Computed values

At the HSE06 hybrid DFT level, Ir2SnPb3 (Pn-3m) (+1.5% shear strain between [001] and [110]) (remark: doubtful: the cell may not be fully relaxed) shows an energy relative to the unstrained cell of -0.508 meV/atom and a shear stress of 0.012 GPa.